First-principles data

[DFT-PBEsol] orthorhombic InBiSb2Te6 (space group Imm2): lowest optical phonon at the zone centre (negative if imaginary) = 24.00 cm⁻¹